triclinic C₂₈H₃₂N₂O₄S₄ in P-1 was studied in r²SCAN+rVV10 shifted to the HSE06 gap, where its n (λ = 589 nm, E at 42° to c) equals 1.73, its refractive index for 589 nm light polarised at an angle of 31° to the a-axis equals 1.79 and its refractive index at 589 nm in a direction 22° from the b axis equals 1.89.